Calculated properties

Crystal; Space group; System; Method; Mean atomic volume [Å^3/atom]
hexagonal TiMoN₂; P-6m2; ε_[1-100] = +2.4%, uniaxial; PET-OMat-S (machine-learned potential); 9.9
trigonal SiC₃O₈; P3m1; -; GGA-PBE; 15.6